Calculated properties

Q: What does harmonic transition-state theory on r2SCAN+rVV10//rev-vdW-DF2 give for SiH<sub>3</sub>N(CH<sub>3</sub>)<sub>2</sub>* → N(CH<sub>3</sub>)<sub>2</sub>* + SiH<sub>3</sub>* on Si-terminated TaSi<sub>2</sub>(10-12) with 7.9 CH<sub>3</sub>O nm⁻² preadsorbed (periodic surface cell of 1.53 square nanometres) (remark: the same calculation in rev-vdW-DF2 missed its lab check on clean surfaces' barriers; the surface itself rearranges; the layer rearranges into a lower form than its reference; an adsorbed state may be short-lived; it may split as it lands; the layer has a lower arrangement that the search missed; counts from the reactant's rearranged layer; the top may be too high, as its layer is in a higher form than the reactant's; the search may have missed a lower arrangement of the layer; may include a further rebuilding of the surface; only an estimate, as no saddle converged; may be too fast, as any rise to the separated fragments isn't counted)?
A: The log10 of the forward rate constant in s⁻¹ (200 °C) is -1.9, the log10 of the forward rate constant in s⁻¹ (300 °C) is 0.0 and the log10 of the forward rate constant in s⁻¹ (400 °C) is 1.4.

Task: estimate the DFT (PBEsol) result for random substitution of molybdenum by zirconium in molybdenum (Mo) in #229 (concentration of 6.0 per 100 host sites).
Answer: typical distance from Zr to the nearest Zr 3.26 Å, typical distance from Zr to the nearest Mo 2.73 Å and typical distance from Mo to the nearest Mo 2.67 Å